Simulation summary

HSE06 predicts that Ag₃CdTi₄Zr₄ (I4mm, #107) (on the lattice of Zr4Ti4CuAg3) has an electronic DOS in a window of about ±0.4 eV centered on the Fermi energy of 0.485 states/eV per atom.
PET-OMAD-S (machine-learned potential) predicts that Al₂Ni₃PdTi₂ (P3m1, #156) has a mean atomic volume of 13.6 A^3/atom.
DD-RSH-CAM gives PbNa₂I₄ (Imma, #74) a theoretical minimum direct energy gap of 2.156 eV.
vdW-DF-cx gives Lu3PBi2 (P-3m1) (-2.25% biaxial strain in the (0001) plane) an electronic DOS in a window of about ±0.2 eV centered on the Fermi energy of 0.251 states/eV per atom.